Simulation summary

(001) facet of monoclinic-phase HfO2, fluorinated to 7.6 bridging F per nm², surface Hf atom (bonded to 4 O and 2 F, and to N of the adsorbate; 1.0 Å below the adsorbate-free surface's top heavy atom) beside intact adsorbed NH3, coverage 0.95 per nm² | r²SCAN+rVV10 (remark: one of several forms of this termination; the surface is metastable, as it has a lower form) | shortest bond length Hf-O: 1.94 Å | longest bond length Hf-O: 2.25 Å | shortest bond length Hf-F: 2.11 Å | longest bond length Hf-F: 2.18 Å | bond length Hf-N (to the adsorbate): 2.33 Å
amorphous In-Ga-Zn oxide (In:Ga:Zn = 1:1:2), O atom (of a hydroxyl; neighbours Zn at 1.98 Å (which has 4 O), In at 2.27 Å (5 O), In at 2.31 Å (5 O); H at 0.988 Å; 0.99 Å from the defect) at two interstitial H from a split H2 (charge 0; as one H on metal and a hydroxyl; the metals nearest to either H are Zn at 1.6 Å, Zn at 2.5 Å, In at 2.6 Å, In at 2.6 Å and In at 2.8 Å) | LAK on r²SCAN geometries (remark: such values missed their lab check; a learned potential made the glass) | quadrupole coupling C_Q of ¹⁷O: -5.07 MHz | field-gradient asymmetry η: 0.24
4H-SiC (P63mc), As on Si's site next to B on C's site, 4H polytype, charge +1, spin 1/2, on the quasi-cubic site of C and the quasi-cubic site of Si, about C1 symmetry, nucleus: Si with 3 C at 1.88 to 1.89 Å and 1 B at 1.93 Å, 1.93 Å from the atom with the most spin | DD-PBE0 on HSE06 geometries (remark: probably depends on the cell's size; the isotropic part lacks core polarization) | isotropic ²⁹Si hyperfine coupling a: 16.2 MHz | axial ²⁹Si hyperfine coupling b (A∥ = a + 2b): 0.32 MHz
α-cristobalite SiO2(101) with 4.9 single silanols per nm², reaction O-Si(OEt)3* + NH2 → O-Si(OEt)2(OCHMe)* + NH3 (hydrogen abstraction by a radical; following O-H* + Si(OEt)4 → O-Si(OEt)3* + EtOH; the grafted Si is bonded to one O of the surface), 1.63 nm² cell | r²SCAN+rVV10 (remark: no other adsorption site was searched) | zero-point correction to the adsorption energy before reaction: 0.03 eV